{"compound": "NiPo", "space_group": "P6₃/mmc", "method": "PBEsol + SOC", "rms electron speed at EF [×10⁶ m/s]": 0.48, "logarithmic average phonon frequency ω_log [meV]": 12, "Allen–Dynes root-mean-square phonon frequency ω2 [meV]": 13, "λ⟨ω²⟩ [meV²]": 76, "λ-weighted median phonon energy [meV]": 12, "maximum phonon energy [meV]": 24}